KPb4LaSe6 [I4_1/amd], temperature: 600, bands: hse06, carriers: holes, doping: 19 by strained cells' levels (r2SCAN, without spin-orbit coupling) → deformation potential E_def of the valence band 2.2 eV
Cd2NiO4 [P4122], temperature: 600, bands: hse06, carriers: holes, doping: 19 by strained cells' levels (r2SCAN, without spin-orbit coupling) → deformation potential E_def of the valence band 1.2 eV
kesterite Cu2ZnGeS4 [I-4] by strained cells' levels (r2SCAN, without spin-orbit coupling) → deformation potential E_def of the valence band 1.8 eV
K3WN3 [Cmcm], temperature: 600, bands: hse06, carriers: holes, doping: 19 by strained cells' levels (r2SCAN, without spin-orbit coupling) → deformation potential E_def of the valence band 2.8 eV
Ag4MgCdGe2Te8 [P-4], temperature: 900, bands: hse06, carriers: holes, doping: 19 by strained cells' levels (r2SCAN, without spin-orbit coupling) → deformation potential E_def of the valence band 2.3 eV
Pb4MgSe5 [C2/m], temperature: 600, bands: hse06, carriers: holes, doping: 19 by strained cells' levels (r2SCAN, without spin-orbit coupling) → deformation potential E_def of the valence band 3.2 eV
Ag2CdSiTe3S [Cm] by strained cells' levels (r2SCAN, without spin-orbit coupling) → deformation potential E_def of the valence band 2.2 eV
orthorhombic SnWO4 by strained cells' levels (r2SCAN, without spin-orbit coupling) → deformation potential E_def of the valence band 2.9 eV
ZnSb2 [P2_1/c], temperature: 300, bands: hse06, carriers: holes, doping: 19 by strained cells' levels (r2SCAN, without spin-orbit coupling) → deformation potential E_def of the valence band 2.8 eV
AuAlSnTe4 [I-4], temperature: 600, bands: hse06, carriers: holes, doping: 19 by strained cells' levels (r2SCAN, without spin-orbit coupling) → deformation potential E_def of the valence band 3.0 eV
BaThTe3 [Pnma], temperature: 900, bands: hse06, carriers: holes, doping: 19 by strained cells' levels (r2SCAN, without spin-orbit coupling) → deformation potential E_def of the valence band 1.2 eV
Bi2GaAsTe6 [R-3] by strained cells' levels (r2SCAN, without spin-orbit coupling) → deformation potential E_def of the valence band 3.4 eV
CaPb4Se5 [R-3m] by strained cells' levels (r2SCAN, without spin-orbit coupling) → deformation potential E_def of the valence band 3.2 eV
Mg3HgCd2Sb12 [C2], temperature: 600, bands: hse06, carriers: holes, doping: 19 by strained cells' levels (r2SCAN, without spin-orbit coupling) → deformation potential E_def of the valence band 1.1 eV
CdZn2O3 [Cc] by strained cells' levels (r2SCAN, without spin-orbit coupling) → deformation potential E_def of the valence band 2.0 eV
ZrIBr [Cm], temperature: 900, bands: hse06, carriers: holes, doping: 19 by strained cells' levels (r2SCAN, without spin-orbit coupling) → deformation potential E_def of the valence band 0.6 eV
Ag4CdSi2Te7 [C2], temperature: 600, bands: hse06, carriers: holes, doping: 19 by strained cells' levels (r2SCAN, without spin-orbit coupling) → deformation potential E_def of the valence band 2.1 eV
CdSeS [P2_13], temperature: 600, bands: hse06, carriers: holes, doping: 19 by strained cells' levels (r2SCAN, without spin-orbit coupling) → deformation potential E_def of the valence band 2.5 eV
MgZn3Sb4 [P2_1], temperature: 900, bands: hse06, carriers: holes, doping: 19 by strained cells' levels (r2SCAN, without spin-orbit coupling) → deformation potential E_def of the valence band 1.5 eV
ScSbTe3 [R3m], temperature: 300, bands: hse06, carriers: holes, doping: 19 by strained cells' levels (r2SCAN, without spin-orbit coupling) → deformation potential E_def of the valence band 3.5 eV
spinel AgIn5S8, temperature: 600, bands: hse06, carriers: holes, doping: 19 by strained cells' levels (r2SCAN, without spin-orbit coupling) → deformation potential E_def of the valence band 1.5 eV
CaCd2Sb2 [P-3m1], temperature: 600, bands: hse06, carriers: holes, doping: 19 by strained cells' levels (r2SCAN, without spin-orbit coupling) → deformation potential E_def of the valence band 2.2 eV
AgCu2TaTe4 [P-42m], temperature: 600, bands: hse06, carriers: holes, doping: 19 by strained cells' levels (r2SCAN, without spin-orbit coupling) → deformation potential E_def of the valence band 1.1 eV
ZrBr2 [P6_3/mmc], temperature: 900, bands: hse06, carriers: holes, doping: 19 by strained cells' levels (r2SCAN, without spin-orbit coupling) → deformation potential E_def of the valence band 0.7 eV